Calculated properties

At the DFT (PBEsol) level, In2GaAlS6 [R3] (R3 order with 50% unlike pairs) shows a relative energy vs. the R3 ordering with 25% heteroatomic pairs of 10.60 meV atom⁻¹.
At the DFT (PBE) level, Li2TaNbO6 [R3] (R3 order with 12% unlike pairs) shows a relative energy vs. the R3 ordering with 25% heteroatomic pairs of 108.9 meV atom⁻¹.